{"compound": "SiO2(101) (α-cristobalite, 4.9 Si-H/nm²)", "system": "reaction Si-H* + HfCl4 → Si-Cl* + HfHCl3, 1.63 nm² cell, gas at 10 Pa", "method": "transition-state theory on optB88-vdW//r2SCAN+rVV10", "remark": "r2SCAN+rVV10 missed its lab check on sticking probabilities", "E_a(from adsorbed state, 250 °C) in the Arrhenius rate law [eV]": 1.12, "common logarithm of the forward reaction rate coefficient (per second, from the adsorbed state) at 250 °C": 0.9, "log10 k_r (reverse reaction, k_r in s⁻¹) at 250 °C": 10.7, "log10 of the reaction probability at 250 °C": -11.5}